Simulation summary

## In3AlP3As (space group Amm2)
DFT-PBE results
unit-cell parameter a: 3.858 angstrom
length of lattice vector b: 10.99 angstrom
lattice parameter c: 7.803 angstrom
mass density: 5.414 g/cm³
mean distance to the closest neighbouring atom: 2.653 angstrom
minimum distance from Al to its nearest neighbors: 2.567 angstrom